Calculated properties

r2SCAN+rVV10 run on triclinic LiUO₅B (P1) finished: volumetric mass density = 5.93 g/cm^3, formation energy ΔE_cp relative to the most competing phases = 32 meV per atom, cohesive energy E_c = 6.42 eV per atom